DFT results

Q: What does rVV10 give for Y3In5N8 (space group Cmm2) (remark: doubtful)?
A: The mh* (harmonic average over directions) is 0.534 m0.

Q: What does PET-OMat-S (machine-learned potential) give for Ga5AlN5Sb (space group #156)?
A: The V/N is 14.1 Å³ per atom.

Task: estimate the PW91 result for GeSi2 (space group #164).
Answer: V/N 21.8 Å³ per atom

Task: estimate the PBE result for MgZnO2 (space group R3m) (+1.2% uniaxial strain along [11-20]).
Answer: unit-cell edge length a 3.265 angstrom, c-axis length 15.88 angstrom, mass per unit volume 4.099 g cm⁻³, mean nearest-neighbour (NN) spacing 1.992 angstrom, distance from zinc to the closest atom in its first coordination shell 2.002 angstrom and longest center-to-vertex distance in the Zn coordination polyhedron 2.016 angstrom

Task: estimate the MACE-MPA-0 (machine-learned potential) result for Hf4Zr3N7 (space group #166) (+0.5% [0001] uniaxial strain).
Answer: V/N 11.9 Å³ per atom

Task: estimate the r²SCAN result for Ba2CaMoO6 (space group Fm-3m).
Answer: formation energy from the elements -2.99 eV per atom

Task: estimate the PBEsol+D3 result for Ga3AlP4 (space group #38) (ε_biax = -1% in the (001) plane).
Answer: mh* (harmonic average over directions) 0.225 m0

Task: estimate the r²SCAN+D3(BJ) result for HfZrSe2Te2 (space group #164) (ε_biax = +1.5% in the (0001) plane).
Answer: out-of-plane strain normal to (0001) -0.769 %

Task: estimate the AM05 result for MgHfBi2 (space group #166).
Answer: near-Fermi-level density of states (DOS, window half-width ≈ 0.2 eV) 0.370 states/eV per atom and average electron speed at the Fermi level 5.559 10⁵ m/s

Task: estimate the PBE result for Pb2FeTaO6 (space group #123) (lattice fixed to that of Ba2FeTaO6) (remark: doubtful: the average over energy may be far from the value at the Fermi level itself, and can even change the other way).
Answer: near-Fermi-level density of states (DOS, window half-width ≈ 0.2 eV) 0.246 states/eV per atom and spin polarization near EF -59.08 %

Q: What does SevenNet-l3i5 (machine-learned potential) give for YTiO3 (space group #161)?
A: The polycrystalline shear modulus in the Voigt-Reuss-Hill approximation is 49.25 GPa, the Young's modulus (Voigt–Reuss–Hill average) is 132.3 GPa, the C11 is 250.8 GPa, the C12 is 144.3 GPa, the C13 is 104.2 GPa and the C33 is 144.3 GPa.

Task: estimate the r²SCAN result for CaCu5 (space group #191) (under biaxial strain of +1.5% in the (0001) plane, other dimensions fixed) (remark: doubtful).
Answer: strain energy 3.343 meV per atom

Task: estimate the PBE result for Ti2Co3Pt3 (space group #194).
Answer: maximum atom-resolved spin moment 1.230 μ_B

Task: estimate the PBE result for Zr2HfO6 (space group #71).
Answer: V/N 11.2 Å³ per atom

Q: What does PBEsol give for ZrSi3O8 (space group #65)?
A: The K0 is 259 GPa.

Task: estimate the PET-OMAD-S+D3(BJ) (machine-learned potential) result for gamma-GaSe.
Answer: minimum optical phonon frequency ω_min at the Γ point (imaginary modes negative) 49.30 cm⁻¹

Task: estimate the WC result for a 2D sheet of In2Te3 (in-plane εxx = εyy = +1.5%).
Answer: near-Fermi-level density of states (DOS, window half-width ≈ 0.2 eV) 0.407 states/eV per atom

Q: What does vdW-DF2 give for Ti4WN5 (space group #71)?
A: The V/N is 10.4 Å³ per atom.

Task: estimate the r²SCAN result for HfMoN2 (space group #187) (ε_biax = -4.5% in the (0001) plane).
Answer: minimum optical phonon frequency ω_min at the Γ point (imaginary modes negative) -135.8 cm⁻¹

Q: What does LDA give for CdSnS2 (space group #160) (remark: doubtful: it includes the strain energy of another functional's geometry)?
A: The formation energy from the elements is -0.38 eV per atom.

Task: estimate the HSE06 result for In2AlN3 (space group #36) (ε_biax = -1.6% in the (100) plane).
Answer: calculated Eg 2.01 eV

Task: estimate the PBE result for La2WTe6 (space group #148) (under 1.5 GPa).
Answer: near-Fermi-level density of states (DOS, window half-width ≈ 0.2 eV) 0.706 states/eV per atom

Q: What does PBE give for Cd3ZnSSe3 (space group #8) (ε_biax = +1% in the (001) plane)?
A: The conduction-band effective mass is 0.07 m0.

Q: What does PBE+U give for CsRb2CoF6 (space group #2)?
A: The unit-cell edge length a is 6.328 angstrom, the length of lattice vector b is 6.476 angstrom and the c-axis length is 6.597 angstrom.